DFT results

| Formula | Space group | Functional | Mean Bader basin volume (Pr) [Å³] | Mean Bader basin volume (Zn) [Å³] | Mean Bader basin volume (Sn) [Å³] |
|---|---|---|---|---|---|
| hexagonal PrSnZn | No. 194 | r²SCAN | 22.8 | 19.7 | 33.3 |